Calculated properties

RPBE run on Al diffusion along the Σ5 (310)[001] symmetric tilt grain boundary in fcc Rh (remark: the same calculation in r2SCAN missed its lab check; may depend on the cell's width) finished: diffusion barrier of the Al interstitial or interstitialcy along [001] = 1.44 eV